Relaxed structures from a DFT study of Sc on In's site in InP (F-43m)

They can include metastable forms and reference structures, such as a clean host or a free molecule. Learned potentials proposed many of the starting structures, and made any amorphous part.

A periodic cell (In127P128Sc), relaxed in HSE06:
256
Lattice="-11.8044 11.8044 11.8044 11.8044 -11.8044 11.8044 11.8044 11.8044 -11.8044" pbc="T T T"
In 11.809 8.849 -8.849
In 8.849 11.809 -8.849
P 7.378 7.378 -7.378
P 13.28 7.373 -7.374
P 10.329 10.329 -7.379
P 7.373 13.28 -7.374
In 5.902 5.903 -5.902
In 11.803 5.899 -5.9
In 8.854 8.854 -5.903
In 5.9 11.803 -5.9
P 7.378 4.427 -4.427
P 13.279 4.425 -4.425
P 4.427 7.378 -4.427
P 10.328 7.378 -4.427
P 7.378 10.328 -4.427
P 4.425 13.28 -4.426
In 5.902 2.951 -2.951
In 11.804 2.95 -2.95
In 17.707 2.95 -2.95
In 2.951 5.903 -2.951
In 8.853 5.902 -2.951
In 14.755 5.902 -2.951
In 5.902 8.854 -2.951
In 11.804 8.853 -2.951
In 2.95 11.804 -2.95
In 8.853 11.804 -2.951
In 5.902 14.755 -2.951
In 2.95 17.707 -2.95
P 1.477 1.478 -1.477
P 7.377 1.475 -1.475
P 13.28 1.475 -1.475
P 19.183 1.475 -1.475
P 4.431 4.431 -1.476
P 10.328 4.427 -1.475
P 16.23 4.426 -1.476
P 1.475 7.378 -1.475
P 7.379 7.379 -1.476
P 13.28 7.378 -1.475
P 4.427 10.329 -1.476
P 10.329 10.329 -1.476
P 1.475 13.28 -1.475
P 7.378 13.28 -1.476
P 4.426 16.231 -1.476
P 1.475 19.183 -1.475
Sc 0 0.002 0
In 5.901 0 0
In 11.804 0 0
In 17.707 0 0
In 2.956 2.956 -0.005
In 8.853 2.951 0
In 14.755 2.951 0
In 0 5.902 0
In 5.904 5.905 0.001
In 11.804 5.902 0
In 2.951 8.853 0
In 8.854 8.854 0
In 0 11.804 0
In 5.902 11.804 0
In 2.951 14.755 0
In 0 17.707 0
P 1.476 -1.477 1.476
P 7.377 -1.475 1.476
P 13.28 -1.475 1.475
P 19.183 -1.476 1.476
P -1.478 1.478 1.477
P 4.425 1.476 1.476
P 10.328 1.475 1.475
P 16.231 1.475 1.475
P 1.476 4.426 1.476
P 7.377 4.427 1.476
P 13.28 4.426 1.476
P -1.476 7.378 1.475
P 4.426 7.378 1.476
P 10.328 7.378 1.476
P 1.475 10.328 1.475
P 7.378 10.329 1.476
P -1.476 13.28 1.475
P 4.426 13.28 1.476
P 1.475 16.231 1.476
P -1.476 19.183 1.476
In 5.902 -2.951 2.951
In 11.804 -2.95 2.95
In 17.707 -2.951 2.95
In 2.955 -0.005 2.955
In 8.853 0 2.951
In 14.755 0 2.951
In -0.004 2.956 2.956
In 5.901 2.951 2.951
In 11.804 2.95 2.95
In 17.706 2.951 2.951
In -2.951 5.903 2.951
In 2.951 5.902 2.951
In 8.853 5.902 2.951
In 14.755 5.902 2.951
In 0 8.853 2.951
In 5.902 8.853 2.951
In 11.804 8.853 2.952
In -2.951 11.804 2.951
In 2.95 11.804 2.95
In 8.853 11.804 2.952
In 0 14.755 2.952
In 5.902 14.755 2.951
In -2.951 17.707 2.951
In 2.951 17.705 2.951
P 7.377 -4.427 4.427
P 13.28 -4.425 4.425
P 4.43 -1.476 4.431
P 10.328 -1.475 4.427
P 16.231 -1.476 4.426
P 1.476 1.476 4.426
P 7.377 1.476 4.427
P 13.28 1.475 4.427
P -1.476 4.431 4.431
P 4.426 4.426 4.427
P 10.328 4.425 4.426
P 16.231 4.427 4.427
P -4.427 7.378 4.427
P 1.476 7.378 4.427
P 7.377 7.378 4.427
P 13.28 7.378 4.427
P -1.476 10.328 4.427
P 4.425 10.329 4.426
P 10.329 10.329 4.427
P -4.426 13.28 4.426
P 1.475 13.28 4.427
P 7.378 13.28 4.427
P -1.476 16.23 4.427
P 4.426 16.23 4.427
In 5.902 -5.903 5.903
In 11.803 -5.899 5.9
In 2.951 -2.951 5.903
In 8.853 -2.951 5.902
In 14.755 -2.951 5.902
In 0 0 5.901
In 5.904 0.001 5.905
In 11.804 0 5.902
In -2.951 2.951 5.903
In 2.95 2.951 5.902
In 8.853 2.951 5.902
In 14.755 2.951 5.902
In -5.903 5.902 5.903
In 0.001 5.905 5.905
In 5.902 5.902 5.902
In 11.805 5.9 5.9
In -2.952 8.853 5.902
In 2.951 8.853 5.902
In 8.853 8.853 5.902
In -5.9 11.803 5.9
In -0.001 11.804 5.903
In 5.899 11.806 5.9
In -2.952 14.755 5.903
In 2.95 14.755 5.902
P 7.378 -7.378 7.378
P 13.281 -7.373 7.373
P 4.426 -4.427 7.378
P 10.328 -4.426 7.378
P 1.475 -1.476 7.378
P 7.378 -1.476 7.379
P 13.28 -1.475 7.378
P -1.475 1.475 7.377
P 4.426 1.476 7.378
P 10.329 1.476 7.378
P -4.427 4.427 7.378
P 1.476 4.426 7.378
P 7.377 4.426 7.378
P 13.28 4.426 7.378
P -7.378 7.378 7.378
P -1.476 7.379 7.379
P 4.426 7.377 7.378
P 10.328 7.373 7.374
P -4.427 10.328 7.378
P 1.475 10.329 7.378
P 7.373 10.328 7.374
P -7.374 13.281 7.374
P -1.476 13.28 7.378
P 4.426 13.28 7.378
In 11.809 -8.849 8.849
In 11.8 8.849 8.849
In -8.849 11.809 8.849
In 8.849 11.799 8.85
In 8.854 -5.903 8.854
In 5.902 -2.951 8.854
In 11.804 -2.951 8.853
In 2.951 0 8.853
In 8.854 0 8.854
In 0 2.951 8.853
In 5.902 2.951 8.854
In 11.804 2.951 8.853
In -2.951 5.902 8.853
In 2.951 5.902 8.854
In 8.853 5.901 8.854
In -5.903 8.853 8.854
In 0 8.854 8.854
In 5.901 8.853 8.854
In -2.952 11.804 8.854
In 2.951 11.804 8.854
P 10.329 -7.379 10.329
P 7.378 -4.427 10.329
P 4.426 -1.476 10.329
P 10.329 -1.476 10.329
P 1.475 1.475 10.329
P 7.377 1.475 10.329
P -1.476 4.427 10.329
P 4.425 4.425 10.329
P 10.329 4.426 10.329
P -4.427 7.378 10.329
P 1.475 7.378 10.329
P 7.373 7.373 10.328
P -7.379 10.329 10.329
P -1.476 10.329 10.329
P 4.426 10.329 10.329
P 10.328 10.327 10.328
In 8.848 -8.848 11.809
In 5.899 -5.9 11.803
In 2.95 -2.95 11.804
In 8.853 -2.951 11.804
In 0 0 11.805
In 5.902 0 11.805
In -2.951 2.95 11.804
In 2.95 2.95 11.805
In 8.853 2.951 11.805
In -5.9 5.9 11.803
In 0 5.902 11.805
In 5.899 5.9 11.806
In -8.849 8.849 11.809
In 8.849 8.849 11.8
In -2.952 8.853 11.805
In 2.951 8.853 11.804
P 7.373 -7.373 13.281
P 4.425 -4.426 13.28
P 1.475 -1.475 13.28
P 7.377 -1.476 13.28
P -1.476 1.475 13.28
P 4.426 1.475 13.28
P -4.426 4.425 13.28
P 1.475 4.426 13.28
P 7.377 4.426 13.281
P -7.374 7.373 13.281
P -1.476 7.378 13.28
P 4.426 7.378 13.28
In 5.902 -2.951 14.756
In 2.951 0 14.756
In 0 2.951 14.756
In 5.902 2.951 14.756
In -2.952 5.902 14.756
In 2.951 5.902 14.755
P 4.426 -1.476 16.231
P 1.475 1.475 16.231
P -1.476 4.427 16.231
P 4.427 4.427 16.231
In 2.95 -2.951 17.707
In 0 0 17.708
In -2.951 2.95 17.708
In 2.951 2.951 17.706
P 1.475 -1.475 19.183
P -1.476 1.475 19.184

A periodic cell (In127P128Sc), relaxed in DD-r2SCAN (10.3% exact exchange):
256
Lattice="-11.784 11.784 11.784 11.784 -11.784 11.784 11.784 11.784 -11.784" pbc="T T T"
In 11.789 8.834 -8.834
In 8.834 11.789 -8.833
P 7.365 7.365 -7.365
P 13.257 7.361 -7.361
P 10.311 10.311 -7.366
P 7.36 13.258 -7.361
In 5.892 5.893 -5.892
In 11.782 5.889 -5.889
In 8.839 8.839 -5.893
In 5.889 11.783 -5.889
P 7.365 4.419 -4.419
P 13.256 4.418 -4.418
P 4.419 7.366 -4.419
P 10.31 7.365 -4.419
P 7.365 10.311 -4.419
P 4.418 13.257 -4.418
In 5.892 2.946 -2.946
In 11.783 2.945 -2.945
In 17.676 2.945 -2.945
In 2.946 5.893 -2.946
In 8.838 5.892 -2.946
In 14.729 5.892 -2.946
In 5.892 8.838 -2.946
In 11.784 8.838 -2.946
In 2.945 11.784 -2.945
In 8.838 11.784 -2.946
In 5.892 14.73 -2.946
In 2.945 17.677 -2.945
P 1.474 1.475 -1.475
P 7.364 1.473 -1.473
P 13.256 1.473 -1.472
P 19.15 1.473 -1.473
P 4.423 4.424 -1.474
P 10.31 4.419 -1.473
P 16.202 4.419 -1.473
P 1.472 7.365 -1.473
P 7.366 7.366 -1.473
P 13.256 7.365 -1.473
P 4.419 10.311 -1.473
P 10.311 10.311 -1.474
P 1.472 13.257 -1.472
P 7.365 13.257 -1.473
P 4.419 16.203 -1.473
P 1.473 19.15 -1.473
Sc 0 0.002 0
In 5.89 0 0
In 11.783 0 0
In 17.677 0.001 0
In 8.837 2.946 0
In 14.729 2.946 0
In 2.95 2.951 -0.005
In 0 5.892 0
In 5.894 5.895 0.001
In 11.783 5.892 0
In 2.946 8.838 0
In 8.839 8.839 0
In 0 11.784 0
In 5.892 11.784 0
In 2.946 14.73 0
In 0 17.677 0
P 1.473 -1.474 1.474
P 7.364 -1.473 1.473
P 13.256 -1.472 1.473
P 19.15 -1.473 1.473
P -1.475 1.476 1.475
P 4.417 1.473 1.473
P 10.31 1.473 1.473
P 16.202 1.473 1.473
P 1.473 4.418 1.473
P 7.365 4.419 1.473
P 13.256 4.419 1.473
P -1.473 7.365 1.473
P 4.419 7.365 1.473
P 10.311 7.365 1.473
P 1.472 10.31 1.473
P 7.365 10.311 1.473
P -1.473 13.257 1.473
P 4.419 13.257 1.473
P 1.472 16.203 1.473
P -1.473 19.15 1.473
In 5.892 -2.946 2.947
In 11.783 -2.945 2.946
In 17.676 -2.945 2.946
In 8.837 0 2.947
In 14.73 0 2.946
In 5.891 2.946 2.946
In 11.783 2.945 2.945
In 17.675 2.946 2.946
In -2.946 5.892 2.945
In 2.945 5.892 2.945
In 8.838 5.892 2.946
In 14.73 5.892 2.946
In -0.001 8.838 2.946
In 5.892 8.838 2.946
In 11.784 8.838 2.946
In -2.946 11.783 2.946
In 2.945 11.784 2.946
In 8.838 11.784 2.947
In -0.001 14.73 2.947
In 5.891 14.73 2.946
In -2.946 17.677 2.946
In 2.945 17.675 2.946
In 2.949 -0.005 2.95
In -0.005 2.951 2.951
P 7.364 -4.419 4.42
P 13.256 -4.417 4.418
P 4.422 -1.473 4.424
P 10.31 -1.473 4.42
P 16.203 -1.473 4.419
P 1.473 1.473 4.418
P 7.364 1.473 4.419
P 13.256 1.473 4.419
P -1.474 4.424 4.423
P 4.418 4.419 4.419
P 10.311 4.418 4.418
P 16.202 4.419 4.419
P -4.42 7.365 4.419
P 1.473 7.365 4.419
P 7.365 7.365 4.419
P 13.257 7.365 4.419
P -1.474 10.31 4.419
P 4.418 10.311 4.418
P 10.311 10.311 4.419
P -4.418 13.257 4.418
P 1.472 13.257 4.419
P 7.365 13.257 4.419
P -1.474 16.203 4.419
P 4.418 16.202 4.42
In 5.891 -5.893 5.893
In 11.782 -5.889 5.89
In 2.945 -2.946 5.893
In 8.837 -2.946 5.893
In 14.729 -2.946 5.892
In 0 0 5.891
In 5.893 0.001 5.895
In 11.783 0 5.892
In -2.946 2.946 5.892
In 2.945 2.946 5.892
In 8.837 2.946 5.892
In 14.729 2.946 5.892
In -5.893 5.892 5.892
In 0.001 5.895 5.895
In 5.891 5.892 5.892
In 11.785 5.889 5.89
In -2.947 8.837 5.892
In 2.945 8.838 5.892
In 8.838 8.838 5.892
In -5.89 11.782 5.89
In -0.001 11.784 5.892
In 5.889 11.785 5.89
In -2.947 14.73 5.893
In 2.945 14.73 5.893
P 7.365 -7.365 7.366
P 13.258 -7.36 7.361
P 4.418 -4.419 7.366
P 10.31 -4.419 7.366
P 1.472 -1.473 7.365
P 7.365 -1.473 7.367
P 13.257 -1.473 7.365
P -1.473 1.473 7.365
P 4.418 1.473 7.366
P 10.31 1.473 7.366
P -4.419 4.419 7.365
P 1.473 4.419 7.365
P 7.364 4.419 7.365
P 13.257 4.419 7.366
P -7.366 7.365 7.365
P -1.474 7.366 7.366
P 4.418 7.365 7.365
P 10.31 7.361 7.361
P -4.42 10.31 7.365
P 1.472 10.311 7.365
P 7.36 10.31 7.361
P -7.361 13.258 7.361
P -1.474 13.257 7.366
P 4.418 13.257 7.365
In 11.789 -8.833 8.833
In 8.838 -5.893 8.839
In 5.891 -2.946 8.838
In 11.784 -2.946 8.838
In 2.945 0 8.838
In 8.838 0 8.839
In -0.001 2.946 8.838
In 5.891 2.946 8.839
In 11.784 2.946 8.839
In -2.947 5.892 8.838
In 2.945 5.892 8.838
In 8.838 5.891 8.839
In -5.893 8.838 8.839
In -0.001 8.839 8.839
In 5.891 8.838 8.839
In 11.779 8.834 8.834
In -8.834 11.789 8.834
In -2.947 11.784 8.838
In 2.945 11.784 8.838
In 8.834 11.779 8.834
P 10.311 -7.366 10.311
P 7.364 -4.419 10.311
P 4.418 -1.473 10.311
P 10.311 -1.473 10.312
P 1.472 1.473 10.311
P 7.364 1.473 10.312
P -1.474 4.419 10.311
P 4.417 4.418 10.312
P 10.311 4.419 10.312
P -4.42 7.365 10.311
P 1.472 7.365 10.312
P 7.36 7.361 10.311
P -7.366 10.311 10.311
P -1.474 10.311 10.312
P 4.419 10.311 10.312
P 10.31 10.31 10.31
In 8.833 -8.833 11.788
In 5.889 -5.89 11.782
In 2.945 -2.946 11.784
In 8.837 -2.947 11.784
In 0 0 11.784
In 5.891 0 11.785
In -2.946 2.945 11.784
In 2.944 2.945 11.785
In 8.837 2.946 11.785
In -5.89 5.889 11.783
In -0.001 5.892 11.784
In 5.889 5.89 11.786
In -8.834 8.834 11.789
In -2.947 8.838 11.785
In 2.946 8.838 11.785
In 8.834 8.834 11.78
P 7.36 -7.361 13.257
P 4.417 -4.418 13.257
P 1.472 -1.473 13.257
P 7.364 -1.473 13.257
P -1.473 1.473 13.257
P 4.418 1.473 13.257
P -4.418 4.418 13.257
P 1.472 4.419 13.257
P 7.364 4.419 13.258
P -7.362 7.361 13.258
P -1.474 7.365 13.257
P 4.418 7.365 13.258
In 5.891 -2.946 14.73
In 2.945 0 14.73
In -0.001 2.946 14.73
In 5.891 2.946 14.731
In -2.947 5.892 14.731
In 2.945 5.892 14.731
P 4.418 -1.474 16.203
P 1.472 1.473 16.203
P -1.474 4.419 16.203
P 4.419 4.419 16.203
In 2.945 -2.946 17.677
In 0 0 17.677
In -2.946 2.945 17.677
In 2.945 2.946 17.675
P 1.473 -1.473 19.15
P -1.473 1.473 19.151

A periodic cell (In127P128Sc), relaxed in r2SCAN:
256
Lattice="-11.8135 11.8135 11.8135 11.8135 -11.8135 11.8135 11.8135 11.8135 -11.8135" pbc="T T T"
In 11.819 8.856 -8.856
In 8.856 11.819 -8.856
P 7.383 7.384 -7.383
P 13.29 7.379 -7.379
P 10.336 10.337 -7.385
P 7.379 13.291 -7.379
In 5.907 5.907 -5.907
In 11.811 5.904 -5.904
In 8.86 8.861 -5.908
In 5.904 11.812 -5.904
P 7.383 4.43 -4.43
P 13.29 4.429 -4.429
P 4.43 7.384 -4.43
P 10.336 7.384 -4.43
P 7.383 10.336 -4.43
P 4.428 13.29 -4.429
In 5.907 2.953 -2.953
In 11.813 2.952 -2.952
In 17.721 2.953 -2.952
In 2.953 5.908 -2.953
In 8.86 5.907 -2.953
In 14.766 5.907 -2.953
In 5.906 8.86 -2.953
In 11.813 8.86 -2.953
In 2.952 11.813 -2.952
In 8.86 11.814 -2.953
In 5.906 14.767 -2.953
In 2.952 17.721 -2.952
P 1.476 1.476 -1.476
P 7.383 1.476 -1.476
P 13.29 1.476 -1.476
P 19.198 1.477 -1.476
P 4.434 4.435 -1.477
P 10.336 4.43 -1.476
P 16.243 4.43 -1.477
P 1.476 7.383 -1.476
P 7.384 7.385 -1.477
P 13.29 7.383 -1.477
P 4.43 10.337 -1.476
P 10.337 10.337 -1.477
P 1.476 13.291 -1.476
P 7.383 13.29 -1.477
P 4.429 16.243 -1.477
P 1.476 19.198 -1.476
Sc 0 0 0
In 5.905 0 0
In 11.813 0 0
In 17.721 0 0
In 2.957 2.957 -0.005
In 8.859 2.953 0
In 14.767 2.953 0
In 0 5.906 0
In 5.909 5.91 0.002
In 11.813 5.907 0
In 2.953 8.86 0
In 8.861 8.861 0
In -0.001 11.814 0
In 5.906 11.814 0
In 2.953 14.767 0
In 0 17.721 0
P 1.475 -1.476 1.476
P 7.383 -1.476 1.477
P 13.29 -1.476 1.477
P 19.198 -1.477 1.477
P -1.476 1.476 1.476
P 4.428 1.477 1.477
P 10.336 1.476 1.477
P 16.243 1.476 1.477
P 1.476 4.429 1.477
P 7.383 4.43 1.477
P 13.29 4.43 1.477
P -1.477 7.383 1.477
P 4.429 7.384 1.477
P 10.336 7.384 1.477
P 1.476 10.337 1.477
P 7.383 10.337 1.477
P -1.477 13.291 1.477
P 4.429 13.29 1.477
P 1.476 16.244 1.477
P -1.477 19.198 1.477
In 5.907 -2.953 2.954
In 11.813 -2.952 2.953
In 17.721 -2.953 2.953
In 2.957 -0.005 2.957
In 8.859 0 2.954
In 14.767 0 2.954
In -0.006 2.957 2.957
In 5.905 2.953 2.953
In 11.813 2.953 2.953
In 17.719 2.953 2.953
In -2.954 5.907 2.953
In 2.952 5.906 2.953
In 8.86 5.907 2.954
In 14.766 5.907 2.954
In -0.001 8.86 2.954
In 5.906 8.86 2.954
In 11.813 8.86 2.954
In -2.953 11.813 2.953
In 2.952 11.814 2.953
In 8.86 11.813 2.954
In 0 14.767 2.954
In 5.906 14.767 2.954
In -2.953 17.721 2.953
In 2.953 17.72 2.954
P 7.383 -4.43 4.431
P 13.29 -4.429 4.429
P 4.434 -1.477 4.435
P 10.336 -1.477 4.43
P 16.243 -1.477 4.43
P 1.476 1.477 4.429
P 7.383 1.477 4.43
P 13.29 1.477 4.43
P -1.478 4.435 4.435
P 4.429 4.43 4.43
P 10.336 4.429 4.429
P 16.243 4.43 4.43
P -4.431 7.384 4.43
P 1.477 7.384 4.43
P 7.383 7.383 4.43
P 13.29 7.384 4.43
P -1.477 10.337 4.43
P 4.428 10.337 4.429
P 10.337 10.337 4.431
P -4.429 13.29 4.429
P 1.476 13.29 4.43
P 7.383 13.291 4.43
P -1.478 16.243 4.43
P 4.43 16.243 4.431
In 5.907 -5.907 5.907
In 11.811 -5.904 5.904
In 2.953 -2.953 5.908
In 8.86 -2.953 5.907
In 14.766 -2.953 5.907
In 0 0 5.906
In 5.909 0.002 5.91
In 11.813 0 5.907
In -2.954 2.953 5.908
In 2.952 2.953 5.906
In 8.86 2.953 5.907
In 14.766 2.953 5.907
In -5.908 5.907 5.907
In 0.001 5.909 5.91
In 5.906 5.907 5.907
In 11.815 5.904 5.904
In -2.954 8.86 5.907
In 2.953 8.86 5.907
In 8.86 8.86 5.906
In -5.905 11.812 5.904
In -0.001 11.813 5.907
In 5.904 11.815 5.904
In -2.954 14.767 5.907
In 2.953 14.767 5.907
P 7.383 -7.384 7.384
P 13.29 -7.379 7.379
P 4.43 -4.43 7.384
P 10.336 -4.43 7.384
P 1.476 -1.476 7.383
P 7.384 -1.477 7.385
P 13.29 -1.477 7.384
P -1.477 1.477 7.383
P 4.429 1.477 7.384
P 10.336 1.477 7.384
P -4.431 4.43 7.384
P 1.477 4.43 7.384
P 7.383 4.43 7.384
P 13.29 4.43 7.384
P -7.384 7.384 7.384
P -1.477 7.385 7.385
P 4.429 7.383 7.384
P 10.336 7.379 7.379
P -4.43 10.336 7.384
P 1.476 10.337 7.384
P 7.379 10.336 7.379
P -7.38 13.291 7.379
P -1.477 13.29 7.384
P 4.429 13.291 7.384
In 11.819 -8.856 8.856
In 8.86 -5.908 8.861
In 5.906 -2.953 8.86
In 11.813 -2.954 8.86
In 2.953 0 8.86
In 8.86 0 8.861
In -0.001 2.954 8.86
In 5.906 2.953 8.861
In 11.813 2.954 8.86
In -2.954 5.907 8.86
In 2.953 5.907 8.861
In 8.86 5.906 8.861
In -5.908 8.861 8.861
In 0 8.861 8.861
In 5.906 8.86 8.861
In 11.807 8.856 8.857
In -8.857 11.819 8.857
In -2.954 11.814 8.86
In 2.953 11.813 8.86
In 8.856 11.808 8.857
P 10.336 -7.385 10.337
P 7.383 -4.43 10.337
P 4.429 -1.477 10.337
P 10.337 -1.477 10.337
P 1.476 1.476 10.337
P 7.383 1.477 10.337
P -1.477 4.43 10.337
P 4.428 4.429 10.337
P 10.337 4.43 10.337
P -4.431 7.384 10.337
P 1.476 7.384 10.337
P 7.379 7.379 10.337
P -7.385 10.337 10.337
P -1.478 10.337 10.337
P 4.43 10.337 10.337
P 10.337 10.338 10.338
In 8.856 -8.856 11.819
In 5.904 -5.904 11.812
In 2.952 -2.953 11.814
In 8.86 -2.954 11.814
In -0.001 0 11.814
In 5.906 0 11.814
In -2.953 2.953 11.814
In 2.952 2.953 11.814
In 8.86 2.954 11.814
In -5.905 5.904 11.812
In -0.001 5.907 11.814
In 5.904 5.904 11.815
In -8.857 8.856 11.819
In -2.954 8.86 11.814
In 2.953 8.86 11.814
In 8.856 8.856 11.808
P 7.379 -7.379 13.291
P 4.428 -4.429 13.29
P 1.476 -1.476 13.291
P 7.383 -1.477 13.29
P -1.477 1.476 13.291
P 4.429 1.477 13.291
P -4.429 4.429 13.29
P 1.476 4.43 13.291
P 7.383 4.43 13.291
P -7.38 7.379 13.291
P -1.477 7.384 13.29
P 4.429 7.384 13.291
In 5.906 -2.953 14.767
In 2.953 0 14.767
In -0.001 2.954 14.767
In 5.906 2.953 14.767
In -2.954 5.907 14.767
In 2.953 5.907 14.767
P 4.429 -1.477 16.244
P 1.476 1.476 16.244
P -1.478 4.43 16.244
P 4.43 4.43 16.244
In 2.952 -2.953 17.722
In -0.001 0 17.722
In -2.953 2.953 17.722
In 2.953 2.953 17.72
P 1.476 -1.477 19.199
P -1.477 1.477 19.199
